{"compound": "Ga-Zn-O in the amorphous phase (Ga:Zn at. ratio 5:1)", "system": "Ga atom (bonded to 5 O; 2.73 Å from the defect) at interstitial H (charge -1; as a hydroxyl; nearest metals Ga at 2.4 Å, Ga at 2.6 Å, Ga at 2.7 Å, Zn at 3.0 Å and Ga at 3.2 Å)", "method": "r2SCAN", "remark": "not checked against measurements; a learned potential made the glass; metals trap two of the electrons; without the cell's charged background, about 0.2 eV higher per unit of positive charge; with the core hole its sign may differ", "Ga 1s binding energy shift in the initial-state approximation, relative to the Ga mean in the pristine film [eV]": -0.78, "defect-induced initial-state shift in the Ga 1s binding energy of the same atom [eV]": 0.05}
{"compound": "amorphous Ga-Zn oxide (Ga:Zn = 1:1)", "system": "Ga atom (bonded to 4 O; 3.98 Å from the defect) at an O vacancy holding two H (charge +2; as one H on metal and a hydroxyl; the missing O was bonded to 2 Ga and 1 Zn; nearest metals Ga at 1.7 Å, Ga at 1.9 Å, Zn at 2.3 Å, Zn at 2.7 Å and Ga at 3.4 Å)", "method": "r2SCAN", "remark": "not checked against measurements; a learned potential made the glass; without the cell's charged background, about 0.2 eV higher per unit of positive charge; with the core hole its sign may differ", "Ga 1s binding energy shift in the initial-state approximation, relative to the Ga mean in the pristine film [eV]": 0.02, "defect-induced initial-state shift in the Ga 1s binding energy of the same atom [eV]": 0.07}
{"compound": "In-Ga-O in the amorphous phase (In:Ga at. ratio 1:5)", "system": "Ga atom (bonded to 5 O; 2.74 Å from the defect) at interstitial H (charge +1; as a hydroxyl; nearest metals Ga at 2.3 Å, Ga at 2.5 Å, Ga at 2.7 Å, In at 2.9 Å and In at 3.1 Å)", "method": "r2SCAN", "remark": "not checked against measurements; a learned potential made the glass; without the cell's charged background, about 0.2 eV higher per unit of positive charge; with the core hole its sign may differ", "Ga 1s binding energy shift in the initial-state approximation, relative to the Ga mean in the pristine film [eV]": -0.09, "defect-induced initial-state shift in the Ga 1s binding energy of the same atom [eV]": 0.28}
{"compound": "glassy Ga2O3", "system": "Ga atom (bonded to 4 O; 3.06 Å from the defect) at an O vacancy (charge +2; the missing O was bonded to 3 Ga; nearest metals Ga at 1.8 Å, Ga at 2.5 Å, Ga at 2.5 Å, Ga at 2.5 Å and Ga at 3.1 Å)", "method": "r2SCAN", "remark": "not checked against measurements; a learned potential made the glass; includes a lasting rearrangement of the glass; without the cell's charged background, about 0.2 eV higher per unit of positive charge; with the core hole its sign may differ", "Ga 1s binding energy shift in the initial-state approximation, relative to the Ga mean in the pristine film [eV]": 0.39, "defect-induced initial-state shift in the Ga 1s binding energy of the same atom [eV]": 0.18}
{"compound": "amorphous 3:2:1 indium-gallium-zinc oxide", "system": "Ga atom (bonded to 4 O; 3.22 Å from the defect) at interstitial H (charge -1; as a hydroxyl; nearest metals Zn at 2.4 Å, Zn at 2.6 Å, Ga at 2.7 Å, In at 2.7 Å and In at 3.0 Å)", "method": "r2SCAN", "remark": "not checked against measurements; a learned potential made the glass; metals trap two of the electrons, and in HSE06 such forms are almost never as stable as charge +1; includes a lasting rearrangement of the glass; without the cell's charged background, about 0.2 eV higher per unit of positive charge; with the core hole its sign may differ", "Ga 1s binding energy shift in the initial-state approximation, relative to the Ga mean in the pristine film [eV]": 0.25, "defect-induced initial-state shift in the Ga 1s binding energy of the same atom [eV]": -0.20}